Computed values

With rev-vdW-DF2, we obtain for the reaction Ir(cod)(Cp)* + O* → Ir(Cp)* + cyclo[CH(O)CH2CH2CHCHCH2CH2CH]* on Ir(100) (cod: 1,5-cyclooctadiene) (remark: this method puts whole depositions too far uphill) a reaction energy relative to isolated adsorbed species, without coadsorbate interactions of -2.79 eV.
With optB88-vdW//rev-vdW-DF2, we obtain for the reaction H2O2* → 2 OH* on Rh(111) precovered with 1.9 (MeCp) per nm² (1.57 nm² cell) (remark: the same calculation in rev-vdW-DF2 missed its lab check on clean surfaces' barriers; any barrier to entering the layer is left out) an energy of the activated complex relative to the reactant in the gas phase of -0.74 eV.
Calculations on a Zn atom (bonded to 4 O; 3.67 Å from the defect) at an O vacancy holding one H (charge -1; as H on metal; the missing O was bonded to 3 In and 1 Zn; nearest metals In at 2.0 Å, In at 2.1 Å, Zn at 2.4 Å, Zn at 3.2 Å and Zn at 3.2 Å) in a-InGaZnO (In:Ga:Zn = 2:1:3) with r2SCAN (remark: such values missed their lab check; a learned potential made the glass; it may ionize in a larger cell; metals trap two of the electrons, and in HSE06 such forms are almost never as stable as charge +1; includes a lasting rearrangement of the glass) yield a nuclear quadrupole coupling constant C_Q of ⁶⁷Zn of -21.9 MHz and an asymmetry η_Q of the quadrupole coupling tensor of 0.03.
With PBEsol ΔSCF on HSE06 geometries, we obtain for an O atom (bonded to 3 Zn at 1.96 to 2.04 Å and 1 In at 2.14 Å; 2.9 Å from the defect's centre; 2.8 Å into the amorphous InGaZn4O7 from the interface) at an O vacancy with added N (charge 0; spin moment 1 μB; 2.2 Å into the amorphous InGaZn4O7 from the interface) in a stack of a-Al2O3 on a-InGaZn4O7 (remark: atoms' shifts narrowly missed their lab check; one small model of the interface) an O 1s chemical shift due to initial-state effects, relative to the same atom in the defect-free system of 0.19 eV and a final-state term of ΔE_B(O 1s) relative to the same atom in the defect-free model of -0.28 eV.
Calculations on an O atom (bonded to 2 In and 2 Ga; 2.69 Å from the defect) at an O vacancy (charge 0; the missing O was bonded to 2 In and 2 Ga; nearest metals Ga at 1.7 Å, Ga at 1.8 Å, In at 2.0 Å, In at 2.4 Å and In at 3.5 Å) in a-InGaZnO (In:Ga:Zn = 3:2:1) with LAK on r²SCAN geometries (remark: such values missed their lab check; a learned potential made the glass; includes a lasting rearrangement of the glass) yield a ¹⁷O NMR quadrupolar coupling parameter C_Q of -3.27 MHz.
With HSE06, we obtain for an F-containing As vacancy near the interface of Al2O3 on an As-terminated GaAs(001) surface (0.7 Å inside the GaAs from interface 1, where its top As-terminated (001) surface meets Al2O3) (remark: one site in one model; a metastable level; its depth differs with its charge; this method missed its lab check) a (+2/+1) charge transition level above the VBM of GaAs of 0.58 eV.
Calculations on a Sc-on-Rh substitution in RhSi (rhodium monosilicide) [Pnma, no. 62] with PBEsol on r²SCAN geometries (remark: not checked against measurements) yield a solution energy of Sc relative to bulk Sc and bulk Rh of 1.25 eV.
With G0W0@ωB97X-D3(BJ)//ωB97X-D3(BJ), we obtain for gaseous Ta(SH)3 (name: tris(sulfanyl)tantalum) (remark: not checked against measurements; a ground state's spin is unsure) a vertical ionization energy from occupied level 7 (counted from the HOMO, degenerate levels as one) of 22.3 eV and a vertical ionization energy from occupied level 8 (counted from the HOMO, degenerate levels as one) of 22.7 eV.
With B3LYP-D4/C-PCM, we obtain for the aqueous oxidation of the Si-Si bond of Si(OH)F-Si on an edge of a ten-atom cage cut from silicon and capped with H, as on a (100) face (a cluster model of silicon) by ClO⁻ (3 further explicit waters, etchant at 1 mol/L, multistep oxidation) (remark: this method missed its lab check; rough, as its top isn't a saddle; only the oxidant's O transfer was searched, and its Cl transfer may be much faster) a ΔG(lower → upper point) at T = 25 °C using the barrier-determining pair from ωB97M-V of 37.8 kJ/mol.
Calculations on a surface F atom (bonded to Al, and to W of the adsorbate; level with the adsorbate-free surface's top heavy atom) beside intact adsorbed WF6 on AlN(0001) with 75% F coverage relative to the top-layer Al sites (surface coverage 1.00 nm⁻²) with r²SCAN ΔSCF on r²SCAN+rVV10 geometries (remark: its lab check passed, but had no case like this; the slab has an unscreened polarization field; the slab's own field lowers the top's lines by roughly 0.55 eV against the substrate's; a bond of the surface opens) yield an E_B(F 1s) (adsorbate-free surface E_vac = 0, calibrated to one experimental line) of 693.46 eV.
With ωB97M-V/SMD//B3LYP-D4 with 12 explicit outer waters, we obtain for the aqueous-phase equilibrium with reactants [Ag(C2H3N3)(H2O)2]⁺ + C2H3N3 and products [Ag(C2H3N3)2]⁺ + 2 H2O (ligand, in any protonation state: 1,2,4-triazole) (remark: this method missed its lab check; the method's mean absolute error on like measurements is 2.5 log units) a log K for binding at 25 °C of 3.3 and a standard reaction Gibbs energy at 25 °C of -18.7 kJ/mol.
With PBEsol ΔSCF on r²SCAN+rVV10 geometries, we obtain for an F atom (bonded to 3 Ta of the surface; one of 2 alike) of reacted NF3 (split into N (on Ta) and 3 × F (on Ta)) on pristine tantalum (110) substrate (surface coverage 0.81 nm⁻²) (remark: its lab check passed, but had no case like this; other products may be lower) a BE(F 1s) relative to the Fermi edge with single-line experimental calibration of 685.76 eV.